Computed values

formula	space group	case	functional	remark	result
trigonal TeAsBr	P3m1, #156	-	TASK	-	directionally averaged hole effective mass (harmonic mean) 0.818 m_0
TaO2	I41/a	+1.5% shear strain between [110] and [001]	HSEsol	-	directionally averaged hole effective mass (harmonic mean) 2.451 m_0; E(ε) − E(0) 0.858 meV/atom; shear stress τ 1.588 GPa
triclinic MgCdCoAs₂O₈	P1, #1	ε_biax = +0.8% in the (001) plane	r2SCAN	doubtful	directionally averaged hole effective mass (harmonic mean) 5.361 m_0
triclinic C₁₈H₁₂Cl₄	P1̄, #2	-	LDA	doubtful	directionally averaged hole effective mass (harmonic mean) 0.751 m_0
CdBe2HgSe4	I-42m	-	r2SCAN	-	directionally averaged hole effective mass (harmonic mean) 0.287 m_0
tetragonal BaCuSF (barium copper sulfur fluoride)	P4/nmm, #129	-	PBEsol	-	directionally averaged hole effective mass (harmonic mean) 0.876 m_0
monoclinic BaSr₂Mg₃O₆	C2, #5	shear strain of +4.5% between the [100] and [010] directions	EV93	-	directionally averaged hole effective mass (harmonic mean) 3.039 m_0
rhombohedral PbSrPBr	R3m, #160	under uniaxial strain of +0.5% in the [11̄00] direction	r2SCAN+rVV10	-	directionally averaged hole effective mass (harmonic mean) 0.813 m_0; E(ε) − E(0) 0.108 meV/atom; uniaxial stress (+ tensile, − compressive) 0.248 GPa
tetragonal BaFCl	P4/nmm, #129	-	WC	-	directionally averaged hole effective mass (harmonic mean) 1.494 m_0
monoclinic InSc₃STe₅	Cm, #8	-	r2SCAN	-	directionally averaged hole effective mass (harmonic mean) 0.448 m_0
trigonal Al₃B₃P₄As₂	P3m1, #156	-	TASK	-	directionally averaged hole effective mass (harmonic mean) 0.370 m_0
rhombohedral RbInBiH	R3m, #160	-	r2SCAN	doubtful: the gap is so narrow that the bands may be inverted	directionally averaged hole effective mass (harmonic mean) 0.047 m_0
tetragonal Cs₂SnCl₂At₂	I4/mmm, #139	at p = 2 GPa	SCAN	-	directionally averaged hole effective mass (harmonic mean) 0.249 m_0
AuNCO	Cmcm	-	LDA	doubtful	directionally averaged hole effective mass (harmonic mean) 0.464 m_0
trigonal Cd₂Mg₄S₅Se	P3m1, #156	shear strain of +4.5% between the [112̄0] and [0001] directions	r2SCAN	-	directionally averaged hole effective mass (harmonic mean) 0.507 m_0; E(ε) − E(0) 2.522 meV/atom; shear stress τ 0.741 GPa
trigonal ZrSiC₂	P3m1, #156	ε_biax = -1.5% in the (0001) plane	r2SCAN	-	directionally averaged hole effective mass (harmonic mean) 0.280 m_0; E(ε) − E(0) 5.706 meV/atom; mean in-plane normal stress in the tension-positive convention -4.652 GPa
trigonal Ac₂SeTeCl₂	P3̄m1, #164	-	PBEsol	-	directionally averaged hole effective mass (harmonic mean) 0.341 m_0; Voigt–Reuss–Hill shear modulus 15.17 GPa; Young's modulus (Voigt–Reuss–Hill average) 41.71 GPa; elastic modulus C11 91.98 GPa; elastic modulus C12 75.21 GPa
rhombohedral Li₄HgP₂	R3̄m, #166	-	r2SCAN	-	directionally averaged hole effective mass (harmonic mean) 0.620 m_0
monoclinic Cs₂InSb	P2₁/m, #11	uniaxial [010] strain of +1%, laterally clamped	r2SCAN	-	directionally averaged hole effective mass (harmonic mean) 1.300 m_0; E(ε) − E(0) 0.465 meV/atom; uniaxial stress (+ tensile, − compressive) 0.297 GPa
GaAl2P3	Cc	-2% uniaxial strain along [100]	r2SCAN	-	directionally averaged hole effective mass (harmonic mean) 0.335 m_0; E(ε) − E(0) 3.690 meV/atom; uniaxial stress (+ tensile, − compressive) -2.829 GPa
Ca2MnCl6	R-3	-	BEEF-vdW	doubtful	directionally averaged hole effective mass (harmonic mean) 7.170 m_0
trigonal ordered NaTaSe₁.₅S₀.₅	P3m1, #156	ε_biax = -2% in the (0001) plane	r2SCAN	doubtful	directionally averaged hole effective mass (harmonic mean) 0.499 m_0
monoclinic Sr₂LuNbO₆	C2/m, #12	-	r2SCAN	-	directionally averaged hole effective mass (harmonic mean) 0.905 m_0; Voigt–Reuss–Hill shear modulus 76.13 GPa; Young's modulus (Voigt–Reuss–Hill average) 196.2 GPa; Voigt-Reuss-Hill Poisson ratio ν_VRH 0.289; speed of sound (longitudinal, polycrystalline) 6.302 km s⁻¹
rhombohedral Cu₃NO₃Se	R3c, #161	-	vdW-DF-cx	-	directionally averaged hole effective mass (harmonic mean) 2.511 m_0